LaSi2 (lanthanum disilicide) (I4_1/amd), nitrogen at an interstitial site (N(i)); RPBE (remark: not checked against measurements); formation energy relative to the most stable N site in the extreme La-rich limit, where a native defect has zero formation energy: 0.49 eV